Calculated properties

At the optB88-vdW//r2SCAN+rVV10 level, tetraisopropoxohafnium adsorbed on a full inhibitor layer of butanethiol (bound by BuSH → C4H9* + S* + ½ H2; 2.7 per nm²), less one molecule per cell, on clean W(110) (1.48 nm² surface unit cell) (remark: not checked against measurements) shows an energy change on adsorption of the intact molecule (negative if bound) of -2.21 eV. According to harmonic transition-state theory on r2SCAN+rVV10//rev-vdW-DF2, *CH$_3$C(CH$_3$)NCHCH → *CH$_3$CCH$_3$ + *CHCHN on the Si-terminated (111) facet of NiSi$_2$ (remark: the same calculation in rev-vdW-DF2 missed its lab check on barriers) has a 200 °C forward rate constant, log10(k/s⁻¹) of 7.4, a 300 °C forward rate constant, log10(k/s⁻¹) of 8.6, a 400 °C forward rate constant, log10(k/s⁻¹) of 9.4 and a log10(k$_{rev}$/s⁻¹) at 300 °C, per site at unit coverages of 10.9. At the PBEsol (partly with r2SCAN force constants) + T-matrix and Boltzmann transport level, a B-on-O substitution (BO) in MgO (magnesium oxide) (q = +3, B displaced from the lattice site on relaxation, similar to a vacancy–interstitial complex, without phonon–carrier scattering) (remark: the same calculation in r2SCAN missed its lab check on dopants that give free carriers; the defect's scattering is probably a little low) shows a threshold defect concentration (10% decrease in lattice thermal conductivity κ$_{lat}$, 300 K) of 1.5e+19 cm^-3 and a threshold defect concentration (50% decrease in lattice thermal conductivity κ$_{lat}$, 300 K) of 2e+20 cm^-3. At the PBEsol on r2SCAN geometries level, slip by 1/3[11-20] on (0001) in VSi2 (space group P6222) (between atomic planes 2.11 Å apart) (remark: not checked against measurements) shows a γ$_{usf}$ with in-plane atomic positions held fixed and relaxation along the plane normal of 2197 mJ/m². At the CCSD(T)//ωB97X-D3(BJ) level, the gas-phase dissociative electron attachment e⁻ + Al(tBu)2 → Al(tBu) + tBu⁻ (remark: not checked against measurements) shows an E$_{th}$ (thermochemical, 0 K) of 1.38 eV. According to a collision-limit estimate on ωB97M-V//PBE0-D3(BJ), the gas-phase reaction MnCp(CO)2(NMe3) → MnCp(CO)(NMe3) + CO (remark: not checked against measurements; unsure, as CCSD(T) disagrees; a ground state's spin is unsure) has a maximum possible log10 k∞ at 200 °C, k∞ in s⁻¹ of 4.9, a maximum possible log10 k∞ at 300 °C, k∞ in s⁻¹ of 7.5 and a maximum possible log10 k∞ at 400 °C, k∞ in s⁻¹ of 9.4. At the detailed balance with unit sticking on r2SCAN+rVV10//rev-vdW-DF2 level, AlCpCl2 adsorbed on Al-terminated Al3Ta(110) (remark: the same calculation in rev-vdW-DF2 missed its lab check on binding energies) shows a log10 k$_{des}$(200 °C) in s⁻¹ of -7.7, a log10 k$_{des}$(300 °C) in s⁻¹ of -3.3 and a log10 k$_{des}$(400 °C) in s⁻¹ of -0.2. At the B3LYP-D4/C-PCM level, the fourth transition state in the aqueous oxidation of the Si-H bond of Si(NH2)3-H (a cluster model of hydrogen-rich nitride or polysilazane) by H2O2 (3 further explicit waters, etchant at 1 mol/L, multistep oxidation; at this point: 2 H transfers) shows a length of the Si–H bond to the leaving group of 1.503 angstrom and an abs(ν$_{imag}$) of 562 cm-1.